Simulation summary

YPd2Al3 [P6/mmm], +1.5% biaxial strain in the (10-10) plane
functional: HSE06
remark: without LO-TO splitting
top zone-centre optical mode: 432 cm^-1